We ran r2SCAN meta-GGA on orthorhombic Ca7Ga3N2 in No. 65 and found that its mean Bader atomic volume of calcium is 15.2 Å^3, its mean Bader atomic volume of gallium is 43.4 Å^3 and its mean Bader atomic volume of nitrogen is 20.0 Å^3.
We ran r2SCAN meta-GGA on orthorhombic Sr3In8Ga3 in No. 71 and found that its mean Bader atomic volume of strontium is 20.9 Å^3, its mean Bader atomic volume of indium is 29.6 Å^3 and its mean Bader atomic volume of gallium is 24.3 Å^3.
We ran r2SCAN+U on trigonal SrCeInCl6 in No. 163 and found that its mean Bader atomic volume of strontium is 19.2 Å^3, its mean Bader atomic volume of cerium is 20.3 Å^3, its mean Bader atomic volume of indium is 33.6 Å^3 and its mean Bader atomic volume of chlorine is 38.0 Å^3.
We ran r2SCAN meta-GGA on orthorhombic Fe3Ni5 in No. 65 and found that its mean Bader atomic volume of iron is 10.5 Å^3 and its mean Bader atomic volume of nickel is 11.3 Å^3.
We ran r2SCAN meta-GGA on tetragonal Sc3MnIr4 in No. 123 and found that its mean Bader atomic volume of scandium is 9.3 Å^3, its mean Bader atomic volume of manganese is 10.1 Å^3 and its mean Bader atomic volume of iridium is 22.4 Å^3.
We ran r2SCAN meta-GGA on tetragonal Zr5Zn4Al in No. 123 and found that its mean Bader atomic volume of zirconium is 17.1 Å^3, its mean Bader atomic volume of zinc is 19.6 Å^3 and its mean Bader atomic volume of aluminum is 21.6 Å^3.
We ran r2SCAN meta-GGA on monoclinic La3Pt7Si4 in No. 12 and found that its mean Bader atomic volume of lanthanum is 18.9 Å^3, its mean Bader atomic volume of platinum is 21.6 Å^3 and its mean Bader atomic volume of silicon is 12.8 Å^3.
When hexagonal ScRh3B2 in No. 191 is calculated with r2SCAN meta-GGA, the mean Bader atomic volume of scandium is 11.7 Å^3, the mean Bader atomic volume of rhodium is 16.3 Å^3 and the mean Bader atomic volume of boron is 7.3 Å^3.